Simulation summary

orthorhombic LaSBr (Pmmn), keeping the DySBr lattice by rVV10 => ⟨dNN⟩ 2.867 Å, average La-site bond length (6 nearest neighbors) 2.881 Å
orthorhombic ordered Ta1.5Nb0.5WAg (Pmm2) by r²SCAN => formation energy from the elements 0.21 eV atom⁻¹
tetragonal In2GaP2As (I-4m2), ε_biax = +3% in the (001) plane, all other strains zero by LDA (remark: doubtful: the gap is so narrow that the bands may be crossed or inverted) => calculated band gap Eg 0.14 eV
monoclinic ordered Cs0.5Rb0.5H2N (Pm), +1.5% (001) biaxial strain by DD-r2SCANH => calculated band gap Eg 5.24 eV
trigonal Hg3Zn3S5Se (P3m1) by GGA-PBEsol (remark: doubtful) => average lattice thermal conductivity at 300 K 1.894 W m⁻¹ K⁻¹, 300 K lattice thermal conductivity (LTC) transverse to the c axis 2.265 W m⁻¹ K⁻¹, direction-averaged lattice contribution to the thermal conductivity at 300 K with every element isotopically pure 1.920 W m⁻¹ K⁻¹
Ba2WO5 (C2/c) by HSE (remark: doubtful) => hole effective mass (harmonic mean over directions) 1.993 m0
orthorhombic Ti3MoSi2 (Fmm2), +1% uniaxial deformation along [010] by MACE-MPA-0 (machine-learned potential) => strain energy per atom 1.013 meV/atom, uniaxial stress (tension positive) 2.145 GPa
GeSi9 (Imm2) by evGW@r2SCAN => calculated band gap Eg 1.02 eV